HSE12 run on zirconium sulfide Zr₂S₃ (space group C2/m) finished: N(E) within ~0.4 eV of EF = 0.344 states/eV per atom